hybrid DFT (HSE06) predicts that CoPdNi₄ (space group No. 65) (+0.75% biaxial strain in the (001) plane) (remark: doubtful: the cell isn't fully relaxed) has a calculated bandgap of 0.00 eV.
hybrid DFT (HSE06) gives Cu₂NiSn (space group No. 123) a calculated bandgap of 0.00 eV.
DFT (LDA) gives AuS (space group C2/m) (-1.5% biaxial strain in the (100) plane) a calculated bandgap of 0.70 eV.
DFT-PBEsol gives PdPtSn₂ (space group No. 31) a calculated bandgap of 0.00 eV.
evGW0@r²SCAN predicts that Pt₂GeO₆ (space group No. 12) has a calculated bandgap of 3.46 eV.
HSE06+D3(BJ) predicts that Ti₂Sn₃S₇Se₃ (space group No. 156) (+0.75% uniaxial strain along [11-20]) (remark: doubtful) has a calculated bandgap of 0.70 eV.
HSE12s predicts that Rb₂SeCl₄Br₂ (space group No. 139) has a calculated bandgap of 2.68 eV.
hybrid DFT (HSE06) predicts that Sn₂SeS₃ (space group No. 166) (-1.2% biaxial strain in the (0001) plane) has a calculated bandgap of 1.60 eV.
hybrid DFT (HSE06) gives Ga2NP (space group P3m1) a calculated bandgap of 0.00 eV.
AM05 predicts that Pt2Mo-type VNi₂ (+1.6% biaxial strain in the (010) plane) has a calculated bandgap of 0.00 eV.
hybrid DFT (HSE06) gives Ag₂InBSe₄ (space group No. 82) a calculated bandgap of 1.53 eV.
HISS predicts that Ti₄V₂C₃ (space group No. 157) has a calculated bandgap of 0.00 eV.
DFT (r2SCAN) predicts that CdZnS₂ (space group No. 156) (+2% biaxial strain in the (0001) plane) has a calculated bandgap of 1.89 eV.
hybrid DFT (HSE06) gives LaAuSe2 (space group Pnnm) a calculated bandgap of 2.28 eV.
vdW-DF-cx gives chalcopyrite CuBSe₂ a calculated bandgap of 1.70 eV.
LAK gives MgZnCl₂ (space group No. 12) a calculated bandgap of 1.52 eV.
HISS gives RhNiP (space group P4/nmm) a calculated bandgap of 0.00 eV.
DFT (LDA) predicts that Au3AgZn4 (space group R-3m) (at 20 GPa) has a calculated bandgap of 0.00 eV.
r²SCANh predicts that Al3PAsSb (space group Cm) has a calculated bandgap of 1.45 eV.
evGW0@PBEsol predicts that Al₆As₅Sb (space group No. 115) has a calculated bandgap of 1.68 eV.
DFT (r2SCAN) gives Ti₂VPd (space group No. 131) a calculated bandgap of 0.00 eV.
hybrid DFT (HSE06) gives Mg₂RuInGa₂ (space group No. 12) a calculated bandgap of 0.00 eV.
HISS gives CaAg2Ge2 (space group I4/mmm) (on the lattice of CaNi2Ge2) a calculated bandgap of 0.00 eV.
optB88-vdW predicts that MgBeZn₂Te₄ (space group No. 160) (-0.8% biaxial strain in the (10-10) plane) has a calculated bandgap of 1.56 eV.